## AuNiSe2 (R-3m)
r²SCAN results
maximum local spin magnetic moment μ_spin within a sphere: 0.81 μB